Computed values

According to DFT-r2SCAN, AgAu<sub>3</sub>Bi<sub>4</sub>O<sub>8</sub> [Imm2] has a mean electron effective mass of 0.37 electron masses.
According to rev-vdW-DF2, Pb<sub>5</sub>Se<sub>2</sub>I<sub>6</sub> [C2/m] has a mean electron effective mass of 0.46 electron masses.
At the DFT-r2SCAN level, B7N2P2As3 [Cm] shows a mean electron effective mass of 0.51 electron masses.
At the optB88-vdW level, ZrPtS<sub>4</sub> [P2/m] ([001] axis strained uniaxially by -1%) shows a mean electron effective mass of 0.44 electron masses.
According to DFT-HSE06, TlIrS2 [P63/mmc] (on the lattice of CsIrS2) has a mean electron effective mass of 0.56 electron masses.
According to DFT-r2SCAN, GdNbO4 [C2/c] (-1% uniaxial strain along [010]) (remark: doubtful) has a mean electron effective mass of 1.25 electron masses.
At the DFT-PBEsol level, CsZnAlP2 [C2/m] shows a mean electron effective mass of 0.36 electron masses.
According to DFT-r2SCAN, LiY<sub>2</sub>RuO<sub>6</sub> [C2/m] (remark: doubtful) has a mean electron effective mass of 1.69 electron masses.
At the PBEsol+D3 level, C<sub>6</sub>H<sub>6</sub>BrN [P2<sub>1</sub>/m] (3 GPa) shows a mean electron effective mass of 2.84 electron masses.
At the rVV10 level, C<sub>5</sub>H<sub>5</sub>ClIN [P2<sub>1</sub>/m] ([001] axis strained uniaxially by -1.5%) (remark: doubtful) shows a mean electron effective mass of 2.19 electron masses.
According to LAK, MgBeSi<sub>2</sub>As<sub>4</sub> [I-4] (-2% biaxial strain parallel to (001)) has a mean electron effective mass of 0.35 electron masses.
According to MS1, Hf2FePdP2 [P-4m2] has a mean electron effective mass of 0.35 electron masses.